Calculated properties

Calculations on wurtzite zinc selenide (P63mc, no. 186) (+1% uniaxial strain along [11-20]) with PBEsol+U yield a static relative permittivity of 9.8. Measurements on unstrained ZnSe (zincblende, F-43m) find a static permittivity of 9.2.